DFT (PBEsol) run on AuCuO2 in R-3m (remark: doubtful: the cell is unstable against strain in DFT) finished: elastic tensor component C11 = 45.98 GPa, elastic tensor component C12 = 227.3 GPa, elastic tensor component C13 = 114.0 GPa, elastic tensor component C33 = 236.3 GPa, elastic tensor component C44 = 5.11 GPa
DFT (PBEsol) run on Fe4PtNi3 in C2/m finished: mean Ni-site bond distance (CN = 12) = 2.521 Å
MACE-MPA-0 (machine-learned potential) run on Ir3NiGe4 in Pm finished: lowest zone-centre optic mode frequency (negative when imaginary) = 70.94 cm⁻¹
DFT (PBEsol) run on YRu in Pm-3m, -2.25% uniaxial deformation along [111] finished: density of states within about 0.2 eV of the Fermi energy = 0.873 states/eV per atom, mean Fermi velocity ⟨vF⟩ = 5.436 10⁵ m/s, energy relative to the unstrained structure = 2.921 meV/atom, stress along the uniaxial loading direction (positive for tension) = -2.417 GPa